We ran PET-OMat-S (machine-learned potential) on Co3 Mn2 Tl1 [Cmmm] (remark: without LO-TO splitting) and found that its highest-frequency Γ mode without LO–TO splitting is 276 1/cm.